SiO2(101) (α-cristobalite, single SiOH: 4.9 nm⁻²), C atom (in a molecule with no bond to the surface; bonded to H and 2 C; one of 2 alike) of intact adsorbed pyrrole, adsorption density 0.61 nm⁻² by r2SCAN ΔSCF on r2SCAN+rVV10 geometries (remark: its lab check passed, but had no case like this) => core-level C 1s binding energy (from the vacuum level of the adsorbate-free surface, calibrated to one measured line) 289.89 eV